Simulation summary

non-crystalline Si3N4 with 4.3 surface NH2 and 4.3 surface NH per square nanometer, reaction [C5H7O2]* + MoCl5 → Cl* + [C5H7O2]MoCl4 at a full inhibitor layer of acetylacetone (enol) (bound by Hacac + NH2* → C5H7O2* + NH3; 3.4 per nm²), 1.16 nm² surface unit cell, gas-phase pressure of 10 Pa by transition-state theory on rev-vdW-DF2//r²SCAN+rVV10 (remark: not checked against measurements; a higher saddle may lie on the way; from a constrained structure, not a true saddle; its edge-sharing tetrahedra may be unusually reactive; one patch of a glass that a learned potential made; the slab has a lower form; with estimated vibrations) => activation energy for reaction out of the adsorbed state from the Arrhenius equation at 400 °C 4.02 eV, log10 of the forward rate constant from the adsorbed state (s⁻¹) at 400 °C -16.9, log10 k_r (reverse reaction, k_r in s⁻¹) at 400 °C -7.6, log10 of the reactive sticking coefficient at 400 °C -26.3
NH4⁺-assisted Ge–Si cleavage by aqueous HF2⁻ in the Ge(SiH3)(OH)2-SiH3 model of SiGe, explicit solvation by 3 extra waters, 1 molar etchant in preassociated form, associative channel by LC-ωPBE-D3(BJ)/SMD//B3LYP-D4 (remark: this method missed its lab check) => Gibbs free energy change from the separated reactants to the product complex at 25 °C -12.7 kJ/mol
clean TiN(100) surface after uptake of 11.2 F atoms/nm², removal of one surface atom as TiF4(g), 0.71 nm² slab cell by RPBE//r²SCAN+rVV10 (remark: not checked against measurements; an upper bound; the slab may be too thin) => ΔE_rem (minimum over sites found, any ligands supplied by the surface) 0.99 eV
a parallel bilayer of H-MoTe2 midway between AbA BcB and AbA CaC stacking, sites lettered from the bottom, anions in capitals by RPA@PBEsol on r²SCAN+rVV10 geometries (remark: not checked against measurements; sensitive to the layer spacing, which this method didn't relax) => energy difference ΔE with respect to the AbA BcB stacking order 19.84 meV per unit cell
silicon-doped wurtzite GaN (6.25% of the cation sites) with 2.08% compensating cation vacancies, 0 GPa, Ga44Si3N48 quasirandom supercell, single configuration by DFT-LDA (remark: the same calculation in r2SCAN+rVV10 missed its lab check) => ε_∞,⊥ 5.57, out-of-plane optical dielectric constant (parallel to c) 5.74
gas-phase dissociation Al(EtCp)Me → AlMe + EtCp by r²SCAN-D4//ωB97X-D3(BJ) (remark: not checked against measurements) => dissociation energy at 0 K 2.15 eV
gaseous RuF4, name: ruthenium tetrafluoride by ωB97M-V without VV10//ωB97X-D3(BJ) (remark: not checked against measurements) => mean static electronic polarizability ⟨α⟩ 6.09 Å³
gaseous Si(OMe)2(OtBu), name: (tert-butoxo)dimethoxosilicon by ωB97M-V without VV10//ωB97X-D3(BJ) (remark: not checked against measurements) => mean static electronic polarizability ⟨α⟩ 17.4 Å³
scission of the Si-N bond of SiH(OH)2-NHSiH3 (a Si3N4 model cluster) by HF2⁻ in aqueous solution, explicit solvation by 3 further H2O, 1 mol dm⁻³ etchant, by an associative mechanism by ωB97M-V/SMD//B3LYP-D4 (remark: this method missed its lab check; in ωB97M-V/SMD it lies below a neighboring minimum, so is no barrier from that side) => free energy at 25 °C of the third activated complex (cleavage of the Si-N bond) with the separated reactants taken as zero -17.4 kJ/mol
Al-doped antipolar orthorhombic Pbca Hf0.5Zr0.5O2 with 6.25% Al on the cation sites and 1.56% charge-compensating O vacancies on the O sites, in-plane lattice fixed to the polar phase's (111) plane at 0% biaxial strain, most stable orientation of this phase, one Hf15Zr15Al2O63 special quasirandom structure by DFT-LDA (remark: not checked against measurements) => pseudocubic lattice parameter, shortest axis 4.947 Å, intermediate pseudocubic lattice parameter 5.008 Å, long-axis lattice parameter of the pseudocubic cell 5.169 Å
dicobalt hexacarbonyl tert-butylacetylene adsorbed on a free monolayer of h-BN, coverage 0.74 per nm², intact by RPBE-D3//r²SCAN+rVV10 (remark: not checked against measurements) => E_ads (negative for stable adsorption) -0.68 eV
SiBr4 adsorbed on Si-terminated tetragonal MoSi2(112) by rev-vdW-DF2 (remark: this method missed its lab check) => adsorption energy (negative values indicate binding) -0.54 eV, formation energy (gas-phase references: HBr, SiH4, H2) -3.53 eV
amorphous 10:1:1 indium-gallium-zinc oxide, O atom (neighbours In at 2.17 Å (which has 5 O), In at 2.18 Å (7 O), In at 2.23 Å (5 O), In at 2.32 Å (6 O); 2.79 Å from the defect) at an O vacancy holding one H (charge +1; as H on metal; the missing O was bonded to 3 In; nearest metals In at 2.1 Å, In at 2.2 Å, In at 2.3 Å, In at 3.5 Å and In at 3.8 Å) by r²SCAN ΔSCF (remark: not checked against measurements; a learned potential made the glass; without the cell's charged background, about 0.2 eV higher per unit of positive charge) => core-electron binding energy shift ΔCEBE of O 1s from the O mean in the defect-free film 0.14 eV
gas-phase reaction ReCp(CO)2(PEt3) → ReCp(CO)(PEt3) + CO by PBE0-D3(BJ) => reactant Re-C distance to the leaving group 1.887 Å, total Wiberg-Mayer bond order to the leaving ligand 1.27, relaxed bond stiffness (inverse compliance) of the bond being cleaved 426 N/m, Bader fragment charge of the leaving ligand before dissociation -0.42 e, vertical bond dissociation energy, electronic energy only 373 kJ/mol
hydroxylated α-cristobalite SiO2(101) (single silanols, 4.9 OH/nm²), band of the symmetric C-H stretch of CH3 bonded to C (2 modes per cell) at the reacting site after the step O-H* + Hf(MeCp)2Me(OMe) → O-Hf(MeCp)2(OMe)* + CH4, 1.6 nm² per periodic cell by DFT (PBEsol) (remark: not checked against measurements; the product may have lower forms) => out-of-plane IR intensity per cell 4.9 km/mol
amorphous In-Zn mixed oxide with a molar In-to-Zn ratio of 1:1, Zn atom (bonded to 4 O at 1.90 to 2.19 Å), pristine, quenched model 2 by r2SCAN meta-GGA (remark: such values missed their lab check; a learned potential made the glass; the sign means little, as η is near 1) => zinc-67 quadrupolar coupling C_Q 30.6 MHz, asymmetry parameter of the nuclear quadrupole interaction 0.95
ZrN [Fm-3m, #225], vacancy-mediated migration of aluminum, substitutional on the Zr site, paired with V_Zr by r2SCAN meta-GGA => QTAIM (Bader) net atomic charge of Al at the saddle point 2.43 e, transition-state aluminum magnetic moment 0.0 μB, defect relaxation volume in the saddle-point configuration -0.1 Å³, minimum Al-N distance at the transition state 1.90 Å
a-InGaZnO4 obtained at a quenching rate of 270 K ps⁻¹, Zn atom (bonded to 4 O; to 5 O without the defect; 2.31 Å from the defect) at an O vacancy holding one H (charge +1; as H on metal; the missing O was bonded to 1 In and 3 Zn; nearest metals Zn at 1.9 Å, Zn at 1.9 Å, Zn at 2.3 Å, In at 2.4 Å and Ga at 3.6 Å) by r2SCAN meta-GGA (remark: not checked against measurements; a learned potential made the glass; without the cell's charged background, about 0.2 eV higher per unit of positive charge; with the core hole its sign may differ) => initial-state Zn 1s core-level binding energy shift relative to the Zn average in the defect-free film 0.41 eV, initial-state chemical shift of the Zn 1s XPS binding energy from the same atom's defect-free value 0.78 eV
pair of neutral Fe and La atoms in vacuum, vs. E_cm, classical scattering on the repulsive part of V(r), lowest state found by scalar-relativistic MP2 (remark: not checked against measurements; less sure, as one determinant describes the pair poorly; far from CCSD(T), as second order isn't enough) => transport cross-section σ_tr at E = 100 eV 3.97 Å², transport cross-section σ_tr at E = 300 eV 2.65 Å², transport cross-section σ_tr at E = 1000 eV 1.52 Å²
rock salt Al0.75Sc0.25N with Zn on 12.5% of the cation sites and compensating vacancies on 4.17% of the N sites, stress-free, one quasi-random Al30Sc12Zn6N46 cell by DFT-LDA (remark: not checked against measurements) => unit-cell edge length a 4.169 Å
Ti3SiC2 [P63/mmc], r2SCAN structure by LAK => a-axis ρ₀λ figure of merit in the constant-mean-free-path approximation 15.3 ×10⁻¹⁶ Ω m², product of bulk resistivity and electron mean free path for current along c, with constant mean free path 14.0 ×10⁻¹⁶ Ω m², resistivity × mean free path (constant MFP, based on direction-averaged conductivity) 14.8 ×10⁻¹⁶ Ω m²
RuO2(a) → RuO(a) + O(a) on the Ru(0001) surface with a preadsorbed oxygen density of 3.9 atoms/nm², slab cell with a surface area of 1.02 nm² by optB88-vdW//rev-vdW-DF2 (remark: the same calculation in rev-vdW-DF2 missed its lab check on clean surfaces' barriers; the layer rearranges into a higher form than its reference, and a lower one may exist; any barrier to entering the layer is left out) => E_TS relative to the gas-phase reactant -3.78 eV
bare wurtzite ZnO(10-10), ordered monolayer of the phosphonic acid C7H9O3P (R-PO(OH)2 → RPO3H* + H*, R = benzyl, H* on a surface anion), 3.98 molecules per nm², 2 per cell by optB88-vdW on rev-vdW-DF2 geometries (remark: this kind of calculation missed its lab check; such changes were mostly too negative; protons moved, so the layer isn't quite the equation's product) => WF shift vs. uncoated substrate (flat-band vacuum-level step) -0.04 eV
β-Ga2O3, nitrogen on the oxygen site adjacent to an oxygen-site vacancy, charge +2, spin 1/2, on the O site with 4 Ga at a mean 2.01 Å and the O site with 3 Ga at a mean 1.87 Å, about C1 symmetry, nucleus: Ga with 4 O at 1.85 to 2.08 Å and 1 N at 1.93 Å, 1.93 Å from the atom with the most spin by HSE06 hybrid DFT (remark: the isotropic part lacks core polarization) => isotropic hf interaction constant a of ⁶⁹Ga -126 MHz, dipolar hyperfine coupling T(⁶⁹Ga) (A∥ = A_iso + 2T) 3.70 MHz